Simulation summary

## LaIr2Al2 (I4/mmm)
DFT (PBEsol) results
wavenumber of the lowest-lying optical phonon at the Brillouin zone centre (negative if imaginary): 96.66 cm^-1

## Rb2UO4 (I4/mmm)
revTPSS results
calculated lowest direct bandgap: 1.984 eV

## InGaB2As4 (P1), (001) plane strained biaxially by +1.5%, remaining dimensions unchanged
SevenNet-0+D3(BJ) (machine-learned potential) results
strain energy: 4.563 meV atom⁻¹
average in-plane normal stress (+ tensile, − compressive): 2.509 GPa

## MgLaYAl (P4/nmm)
vdW-DF2 results
average DOS within approximately ±0.4 eV of the Fermi level: 0.869 states/eV per atom
energy per atom referenced to the F-43m atomic arrangement: 15.05 meV atom⁻¹

## B2PN (Amm2)
mTASK results
calculated lowest direct bandgap: 1.685 eV

## Fe13Co2 (C2/m)
EAM (force field) results
volume: 12 A^3/atom

## GaAlBi2 (Aem2)
DFT-LDA results
remark: doubtful: it includes the strain energy of another functional's geometry
energy per atom referenced to the I-42d atomic arrangement: -0.555 meV atom⁻¹

## HfWCN (P3m1)
HSE06 hybrid DFT results
average DOS within approximately ±0.2 eV of the Fermi level: 0.209 states/eV per atom